Computed values

Task: estimate the DFT (r2SCAN) result for LaAu (Cmcm) ((001)-plane biaxial strain: -0.5%).
Answer: V/N 28 Å³/atom